binary-encounter-Bethe (BEB) theory on Hartree-Fock orbitals with an ωB97M-V threshold run on gaseous isoprene, name: 2-methyl-1,3-butadiene finished: σ_max (total electron-impact ionization) = 12.1 Å²
binary-encounter-Bethe (BEB) theory on Hartree-Fock orbitals with an ωB97M-V threshold run on gaseous AlMe3(NH3), name: amminetrimethylaluminium (remark: not checked against measurements) finished: σ_max (total electron-impact ionization) = 16.0 Å², electron energy at the peak of the ionisation cross section = 68 eV
binary-encounter-Bethe (BEB) theory on Hartree-Fock orbitals with an ωB97M-V threshold run on gaseous SiF(OH)3, name: fluorotrihydroxysilane (remark: not checked against measurements) finished: σ_max (total electron-impact ionization) = 8.08 Å², electron energy at the peak of the ionisation cross section = 102 eV
binary-encounter-Bethe (BEB) theory on Hartree-Fock orbitals with an ωB97M-V threshold run on gaseous Si(OMe)3(O2CH), name: (formato)trimethoxysilane (remark: not checked against measurements) finished: σ_max (total electron-impact ionization) = 18.7 Å², electron energy at the peak of the ionisation cross section = 90 eV